First-principles data

A (31-1) slab of Ga2MgF6 (space group C2/c) (terminated by a half layer of F over F, a half layer of F and F, from the bulk band edges) was studied in HSE06, where its ionization potential (IP) equals 8.9 eV.
The silicon vacancy in ordered MgSiAs0.5P1.5 (space group C2) was studied in r2SCAN with HSE06 band edges (remark: further charges may be stable), where its no. of unpaired e⁻ (charge +2) equals 0.00, its no. of unpaired e⁻ (charge +1) equals 1, its no. of unpaired e⁻ (charge 0) equals 0.00 and its no. of unpaired e⁻ (charge -2) equals 0.00.
Within r2SCAN+rVV10, a (101) slab of CeTeCl (space group Pnma) (terminated by Cl over Ce) is found to have an outward displacement of the outermost Cl atoms relative to the slab centre of 0.14 angstrom.
Pb3Bi2Se2S4 (space group R-3m) was studied in r2SCAN+rVV10, where its V/N equals 27 Å³ per atom.
Within HSE06, a (100) slab of Rb2Ni(H2P2O7)2·2H2O (space group P-1) (terminated by O over H, from the bulk band edges) is found to have an ionization potential (IP) of 7.4 eV.
A (102) slab of InGeTaS5 (space group P-1) (terminated by GeS2 over S, from the bulk band edges) was studied in r²SCAN, where its electron affinity (EA) equals 5.6 eV.
Within HSE06, a (0001) slab of BaNi2As2O8 (space group R-3) (terminated by a half layer of Ba over O, from the bulk band edges) is found to have an electron affinity (EA) of 1.0 eV.
A (001) slab of barium hexahydroxocuprate(II) (space group P21/c) (terminated by O over 2 H, Cu, a half layer of H and O and, on the other side, terminated by a half layer of H over O) was studied in r²SCAN, where its avg. surface energy γ_s equals 0.52 J/m2, its depth of empty surface states below the conduction band minimum equals 0.82 eV and its average isotropic surface stress (positive = tensile) equals 0.1 N/m.